Computed values

When cubic tungsten monoxide (WO) (Pm-3m) is calculated with r2SCAN meta-GGA (remark: the magnetic order is undecided), the largest atomic magnetic moment is 0.18 μ_B, the magnetisation μ0M is 0.00 T, the unsigned degree of spin polarisation at EF is 0.0 % and the lowest energy among non-FM spin configurations, referenced to FM is 0.0 meV per magnetic atom.
We ran r2SCAN+U on LiMoF6 (P-1) (remark: the magnetic order is undecided) and found that its largest atomic magnetic moment is 0.53 μ_B, its magnetisation μ0M is 0.11 T and its lowest energy among non-FM spin configurations, referenced to FM is 0.0 meV per magnetic atom.
When Li2CuCoO4 (P2/m) is calculated with r2SCAN+U, the largest atomic magnetic moment is 1.00 μ_B, the magnetisation μ0M is 0.00 T and the lowest energy among non-FM spin configurations, referenced to FM is -25 meV per magnetic atom.
When tetragonal CsTi2OTe2 (P4/mmm) is calculated with r2SCAN+rVV10, the largest atomic magnetic moment is 0.65 μ_B, the magnetisation μ0M is 0.00 T, the unsigned degree of spin polarisation at EF is 0.0 % and the lowest energy among non-FM spin configurations, referenced to FM is -43 meV per magnetic atom.
We ran r2SCAN+rVV10 on monoclinic FeNiP4 (P2/m) (remark: the magnetic order is undecided) and found that its largest atomic magnetic moment is 0.78 μ_B, its magnetisation μ0M is 0.00 T, its unsigned degree of spin polarisation at EF is 0.0 % and its lowest energy among non-FM spin configurations, referenced to FM is -2.8 meV per magnetic atom.
When trigonal BaNb6S8 (P-3) is calculated with r2SCAN+rVV10, the largest atomic magnetic moment is 0.08 μ_B, the magnetisation μ0M is 0.01 T, the unsigned degree of spin polarisation at EF is 7 % and the lowest energy among non-FM spin configurations, referenced to FM is 19 meV per magnetic atom.
When CrCoPt2 (P4/mmm) is calculated with DFT (PBE), the largest atomic magnetic moment is 2.68 μ_B, the magnetisation μ0M is 0.24 T and the unsigned degree of spin polarisation at EF is 91 %.
When orthorhombic vanadyl hydroxide (VO(OH)2) (Amm2) is calculated with r2SCAN+D4, the largest atomic magnetic moment is 0.70 μ_B, the magnetisation μ0M is 0.00 T and the lowest energy among non-FM spin configurations, referenced to FM is -13 meV per magnetic atom.